Calculations on a pair of neutral Ca and Nb atoms in vacuum (state: lowest found, energy reference: free atoms) with scalar-relativistic ωB97M-V (remark: not checked against measurements) yield an interaction potential at an internuclear distance of 2 Å of 1.754 eV, an interaction potential at an internuclear distance of 2.2 Å of 0.486 eV and an interaction potential at an internuclear distance of 2.4 Å of -0.172 eV.